{"compound": "NbSiC2(11-20) surface", "space_group": "R3m", "system": "film thickness 6.4 Å", "method": "PBEsol", "electron affinity [eV]": 4.11}
{"compound": "In2Ga2SbAsBi2", "space_group": "R3m", "method": "r2SCAN", "volume [Å³/atom]": 32.1}
{"compound": "AlPSe4", "space_group": "C2", "system": "neutral Al vacancy, 36-atom cell, from the pure elements", "method": "PET-OMat-S (machine-learned potential)", "remark": "doubtful: it includes the strain energy of another functional's geometry", "formation energy [eV]": 3.09}
{"compound": "gold", "system": "(110)-cut slab, roughly 9 Å in thickness, outermost Au sites occupied by Ag", "method": "PBEsol", "remark": "doubtful", "mean distance to the nearest neighbour [Å]": 2.805, "height between the outermost atoms [Å]": 7.005}